RPBE//rev-vdW-DF2 gives the bond scission of adsorbed CH2C(O)CHCHCHCH that gives CHCHCHCHC(CH)O* and H* on iridium (211) an E_a from the adsorbed reactant of 0.80 eV.
rev-vdW-DF2 on r²SCAN+rVV10 geometries gives the reaction Si-F + HBr → Si-Br + HF of one molecule with one Si-F bond in fluorosilicate glass (SiOF) with 7% F (modelled as Si36F8O68) (at the bond with the lowest transition state found) (remark: barely checked against measurements; the glass is a bond-switching model; probably about 0.2 eV too low, to judge by coupled cluster on molecules) an activation energy E_a from the lowest-energy pre-reaction state at the bond of 1.71 eV.
rev-vdW-DF2 predicts that TiP-type HfP [P63/mmc] (remark: not checked against measurements) has a ΔG_f(200 °C) in the harmonic approximation, relative to solid Hf and black P of -1.307 eV per atom, a ΔG_f(300 °C) in the harmonic approximation, relative to solid Hf and black P of -1.302 eV per atom and a ΔG_f(400 °C) in the harmonic approximation, relative to solid Hf and black P of -1.296 eV per atom.
rev-vdW-DF2 gives CCHCHC adsorbed on I-precovered Rh(111) with 3.0 I atoms per nm² (1.01 nm² cell) a nearest surface Rh distance from adsorbate C of 1.96 Å, a maximum C-C bond length within the adsorbate of 1.46 Å and a r(C–H) within the adsorbate of 1.09 Å.